| formula | case | theory | remark | σ_peak (O K-edge absorption, 1st of 3 peaks) [Mb] | O K-edge XANES peak height (absolute cross section, 2nd of 3 peaks) [Mb] | O K-edge XANES intensity at the top of peak 3 of 3 (as a cross section) [Mb] |
|---|---|---|---|---|---|---|
| non-crystalline InGaZnO4 formed by cooling at 3 kelvin per picosecond | O atom (neighbours Ga at 1.87 Å (which has 4 O), Ga at 1.88 Å (4 O), In at 2.21 Å (5 O)), no defects, quench #6, broadening = 1 eV, energy calibrated to expt. ZnO peak | LAK with a full core hole on r2SCAN geometries | not checked against measurements; a learned potential made the glass | 0.91 | 0.85 | 1.05 |